Calculated properties

## cubic KBaZrNbO6 in F-43m, (001)-plane biaxial strain: +1.6%
PBEsol results
volume per atom: 14 A^3/atom

## Bi2Te2Se in R3m
PET-OMat-S+D3(BJ) (machine-learned potential) results
volume per atom: 32 A^3/atom

## orthorhombic Ba3HfTi2O9 in Amm2, -1.2% uniaxial strain parallel to [001]
SevenNet-l3i5+D3(BJ) (machine-learned potential) results
volume per atom: 14 A^3/atom

## SnSiGe2 in Pmm2, -1% biaxial strain in the (010) plane
PBEsol results
volume per atom: 25 A^3/atom